DFT results

Zr2TaZn6 in P6/mmm / r2SCAN / mean Bader effective charge Q_B of Zr 1.33 e / mean Bader effective charge Q_B of Ta 0.86 e / mean Bader effective charge Q_B of Zn -0.59 e
Ti3MoC4 in R-3m, rhombohedral / r2SCAN / mean Bader effective charge Q_B of Ti 1.80 e / mean Bader effective charge Q_B of Mo 1.54 e / mean Bader effective charge Q_B of C -1.73 e
KSbBr6 in P42/m / r²SCAN+rVV10 / mean Bader effective charge Q_B of K 0.85 e / mean Bader effective charge Q_B of Sb 1.83 e / mean Bader effective charge Q_B of Br -0.45 e
TbPdTl in P-62m, hexagonal / r2SCAN / mean Bader effective charge Q_B of Tb 1.58 e / mean Bader effective charge Q_B of Pd -1.08 e / mean Bader effective charge Q_B of Tl -0.49 e
MgZrIr2 in Fm-3m, cubic / r2SCAN / mean Bader effective charge Q_B of Mg 1.62 e / mean Bader effective charge Q_B of Zr 1.80 e / mean Bader effective charge Q_B of Ir -1.71 e
Gd2Sc2Ge2C in I4/mmm, tetragonal / r2SCAN / mean Bader effective charge Q_B of Gd 1.57 e / mean Bader effective charge Q_B of Sc 1.60 e / mean Bader effective charge Q_B of Ge -2.08 e / mean Bader effective charge Q_B of C -2.17 e
Zr2Ti2GaC3 in P63/mmc, hexagonal / r2SCAN / mean Bader effective charge Q_B of Zr 1.92 e / mean Bader effective charge Q_B of Ti 1.58 e / mean Bader effective charge Q_B of Ga -0.94 e / mean Bader effective charge Q_B of C -2.02 e
La4IrSn8 in Pmm2, orthorhombic / r2SCAN / mean Bader effective charge Q_B of La 1.43 e / mean Bader effective charge Q_B of Ir -1.51 e / mean Bader effective charge Q_B of Sn -0.53 e